Computed values

gas-phase reaction TiCp(OtBu)3 → TiCp(OH)(OtBu)2 + Me2C=CH2 by ωB97M-V//PBE0-D3(BJ) (remark: not checked against measurements) -> reaction enthalpy at 298 K 76.4 kJ/mol, Gibbs energy of reaction at 298 K and 1 bar 19 kJ/mol, Gibbs energy of reaction at 500 K and 1 bar -23 kJ/mol, Gibbs energy of reaction at 700 K and 1 bar -65 kJ/mol
ligand-exchange pathway from InCl3 + BH3 to InHCl2 + BH2Cl in the gas phase by PBE0-D3(BJ)//ωB97X-D3(BJ) (remark: not checked against measurements) -> reaction enthalpy at 298 K -15.4 kJ/mol
the gas-phase protolysis HfCl4 + HCOOH → Hf(HCOO)Cl3 + HCl by PBE0-D3(BJ)//ωB97X-D3(BJ) (remark: the same calculation in ωB97M-V missed its lab check on transition metals' reaction enthalpies) -> reaction enthalpy at 298 K 2.8 kJ/mol
the gas-phase reaction Al(C2H5)2(EtCp) → Al(C2H5)2(CH3) + cyclo[C(CH2)CHCHCHCH] by RPBE//PBE0-D3(BJ) (remark: not checked against measurements) -> reaction enthalpy at 298 K 86.2 kJ/mol